Compound, System, Method, Remark, Dissociation energy at 0 K [eV]
gas-phase dissociation Cu(nacnac)(PF3)⁺ → Cu(PF3)⁺ + nacnac, "nacnac: N,N'-dimethyl-2,4-pentanediiminato", ωB97M-V//ωB97X-D3(BJ), not checked against measurements, 4.13
the gas-phase dissociation Ti(SiH3)(NMe2)3⁻ → Ti(SiH3)(NMe2)2⁻ + NMe2, -, ωB97M-V//ωB97X-D3(BJ), not checked against measurements, 3.53
gas-phase dissociation SiI(NMe2)3⁺ → SiI(NMe2)2 + NMe2⁺ (rearranged), -, ωB97M-V//ωB97X-D3(BJ), not checked against measurements, 2.25
gas-phase dissociation GaH2(hmds)⁻ → GaH2 + hmds⁻, hmds: bis(trimethylsilyl)amido, ωB97M-V//ωB97X-D3(BJ), not checked against measurements, 1.92
the gas-phase dissociation BCl2(NiPr2)⁺ → BCl2⁺ + NiPr2, -, ωB97M-V//ωB97X-D3(BJ), not checked against measurements, 3.95
gas-phase dissociation Ge(NH2)(dmamp)⁺ → Ge(NH2) + dmamp⁺ (rearranged), dmamp: 1-dimethylamino-2-methyl-2-propoxo, ωB97M-V//ωB97X-D3(BJ), not checked against measurements, 1.68
gas-phase dissociation Mg(tBu)2⁺ → Mg(tBu) + tBu⁺, -, ωB97M-V//ωB97X-D3(BJ), not checked against measurements, 1.73
gas-phase dissociation MoCl5(OSiMe3)⁻ → MoCl4(OSiMe3)⁻ + Cl, -, ωB97M-V//ωB97X-D3(BJ), not checked against measurements; far from the other functionals, 2.06